DFT results

ordered ScAl0.25In0.75O3 [P-1, no. 2]
functional: r2SCAN
remark: doubtful: the cell and its end members may not have kept one structure
mixing energy relative to ScAlO3 and ScInO3 in the Pnma structure: 19.70 meV per atom